Computed values

compound & symmetry & system & theory & remark & result \\
\hline
TaNbCrRu & P4mm & (110) facet, 10.9 Å slab & MS-PBEl & doubtful: the cells may be in different spin or electronic states, so their differences needn't come from the stated change & N(E) within ~0.2 eV of E$_F$ 0.839 states/eV per atom \\
Ba3Ga2Al3 & P63/mmc & - & DFT (LDA) & - & N(E) within ~0.4 eV of E$_F$ 0.493 states/eV per atom \\
SrScAgTe$_3$ & P2$_1$/m & - & PET-OMat-S (machine-learned potential) & - & ΔH$_f$ -1.13 eV atom⁻¹ \\
La$_2$AlSi & Amm2 & (010) facet, 4.5 Å slab & DFT-HSE06 & - & calculated E$_{gap}$ 0.00 eV \\
MnB$_2$ & P6/mmm & N$_{\mathrm{B}}$ center, 1 out of 16 & DFT-r2SCAN & - & substitution energy E$_{sub}$ 2.08 eV \\
Sr5Si2Bi & I4/mcm & neutral Si vacancy, 32-atom cell, from the pure elements & DFT-r2SCAN & - & ΔE$_f$ 2.26 eV \\
Fe$_2$PdNi & I4/mmm & - & MACE-MPA-0 (machine-learned potential) & without LO-TO splitting & highest Γ-point phonon frequency 232 cm⁻¹ \\
WRh$_2$Al & P4/mmm & - & MS-PBEl & - & N(E) within ~0.4 eV of E$_F$ 0.347 states/eV per atom \\
CaBi$_2$O$_6$ & P$\bar{3}$1m & (11$\bar{2}$0) facet, 5.5 Å slab & DFT-HSE06 & - & ⟨d$_{NN}$⟩ 2.043 Å; slab thickness d between the centres of the outermost atoms 4.698 Å; minimum nearest-neighbour distance 1.943 Å \\
Au$_4$InSnSb$_2$ & Fmmm & - & DFT-r2SCAN & - & lattice parameter a 7.989 Å; length of lattice vector b 8.083 Å; lattice constant c 11.43 Å; D$_{calc}$ 11.38 g/cm3; ⟨d$_{NN}$⟩ 2.841 Å; average bond length from Sn to its 6 closest atoms 2.850 Å \\
MgTiZn2 & - & (110) film, about 9 Å thick, with Al for the outermost Mg & DFT-HSE06 & - & electron work function 4.47 eV \\
La$_2$ZnPtO$_6$ & R$\bar{3}$ & (11$\bar{2}$0) facet, 8.5 Å slab & DFT-PBEsol & - & specific surface energy 1.24 J m⁻² \\
MgZnSe$_2$ & Pmc2$_1$ & - & DFT-PBEsol & - & effective mass of electrons 0.14 m_0 \\
Sr2RuGa3 & P63/mmc & neutral Ru vacancy, 36-atom cell, from the pure elements & DFT-PBEsol & - & ΔE$_f$ 1.54 eV \\
MgY2Cd4 & C2/m & - & PET-MAD-S 1.6 (machine-learned potential) & - & shear modulus (VRH average) 24.09 GPa; Young's modulus (Voigt–Reuss–Hill average) 63.27 GPa; highest Γ-point phonon frequency of the simulation cell 248.6 cm⁻¹; Poisson's ratio (Voigt–Reuss–Hill average) 0.313; isotropic aggregate V$_P$ 3.710 km/s; S-wave velocity of the polycrystalline material 1.935 km/s \\
AuCu$_2$AlS$_4$ & I$\bar{4}$2m & - & DFT-r2SCAN & - & lattice parameter a 5.400 Å; lattice constant c 10.45 Å \\
Hf3Fe4In & C2/m & - & DFT-HSE06 & - & calculated E$_{gap}$ 0.00 eV \\
Ti$_6$NO & P$\bar{3}$1c & (10$\bar{1}$0) facet, 8.9 Å slab & DFT-PBEsol & - & N(E) within ~0.2 eV of E$_F$ 0.861 states/eV per atom \\
Bi$_4$Sb$_2$S$_2$Te$_7$ & P1 & Cd$_{\mathrm{Bi}}$ center (site 3 of 4), 1 out of 8 & HSE06+D3(BJ) & - & calculated HOMO-LUMO gap 0.000 eV \\
Zr$_2$Pt$_2$Ga & C2/c & (100) facet, 4.4 Å slab & DFT-HSE06 & - & electron work function 3.52 eV \\
CsPbBiCl6 & P312 & neutral Cl interstitial, 27-atom cell & DFT-HSE06 & - & calculated largest E$_g$ near the Fermi energy 3.137 eV; calculated HOMO-LUMO gap 0.935 eV; net spin magnetisation per cell 1 Bohr magnetons; largest on-site spin moment 0.208 Bohr magnetons \\
ZrFeNiSi2 & I-4m2 & (100) surface, 5.6 Å film & DFT-r2SCAN & - & N(E) within ~0.2 eV of E$_F$ 0.670 states/eV per atom; spin polarisation in the vicinity of the Fermi level 9.32 %; largest on-site spin moment 2.683 Bohr magnetons \\
LuNbO4 & C2/m & - & HISS+SOC & - & calculated E$_{gap}$ 5.75 eV \\
Sn3S5Se & P31m & sheet, 1 layer & r2SCAN+D3(BJ) & - & hole conductivity effective mass (directional harmonic mean) 0.484 m_0 \\
Mo$_3$SnS$_6$Se$_2$ & P3m1 & N$_{\mathrm{S}}$ center (site 2 of 6), 1 out of 18 & rVV10 & - & substitution energy E$_{sub}$ 2.05 eV \\
Y$_3$PtAuAgIn$_3$ & P3 & - & HISS & - & N(E) within ~0.4 eV of E$_F$ 0.331 states/eV per atom \\
RuCu$_4$Al$_5$ & Cm & Cu$_{\mathrm{Al}}$[0] center (next to 5 Cu and 1 Ru), 30-atom supercell, elemental reference states & DFT-r2SCAN & doubtful: a label or description may not fit the structure that was computed & ΔE$_f$ 0.80 eV \\
wurtzite-stannite Cu2ZnGeS4 & Pmn21 & W substituting for Zn, 1 in 4 & PET-OMat-S (machine-learned potential) & - & substitution energy E$_{sub}$ 3.07 eV \\
Nb$_2$PdSi$_2$ & P4/mbm & (100) facet, 12.8 Å slab & DFT-HSE06 & - & calculated E$_{gap}$ 0.00 eV \\
YLu$_3$Zn$_4$P$_4$O$_4$ & Pm & - & DFT-r2SCAN & - & D$_{calc}$ 6.915 g/cm3; ⟨d$_{NN}$⟩ 2.281 Å; lattice parameter a 6.649 Å; length of lattice vector b 3.840 Å; lattice constant c 10.24 Å; ∠(a, c) of the conventional cell 102.4 deg \\
Hg$_2$ZnS$_3$ & Cmc2$_1$ & (010) facet, 7.0 Å slab & r2SCAN+D3(BJ)+SOC & - & calculated lowest direct band-gap energy E$_{dir}$ 1.436 eV \\
Ba$_2$ZrRuO$_6$ & I4/mmm & N$_{\mathrm{O}}$ center, 1 out of 18 & DFT-r2SCAN & - & substitution energy E$_{sub}$ 3.76 eV \\